First-principles data

Calculations on Sr2SnSi (Amm2) with r²SCAN yield a calculated band gap of 0.0 eV.
With r²SCAN, we obtain for Nb14RhPt (Cmmm) a calculated band gap of 0.0 eV.
With r2SCAN+rVV10, we obtain for trigonal As2 Ca1 Sr2 (#164) a calculated band gap of 0.8 eV.
With HSE, we obtain for Tl2PtF5 (Immm) a calculated band gap of 2.6 eV.
Calculations on tetragonal ordered W₀.₅Mo₀.₅Al (#99) with r²SCAN yield a calculated band gap of 0.0 eV.
Calculations on cubic Sc7 Y1 (#225) with r²SCAN yield a calculated band gap of 0.0 eV.
With r²SCAN, we obtain for monoclinic Hg1 O4 Y2 (#12) a calculated band gap of 2.8 eV.
With HSE, we obtain for orthorhombic Ag1 Dy1 Ra1 Te3 (#63) (remark: 4f levels left out) a calculated band gap of 1.4 eV.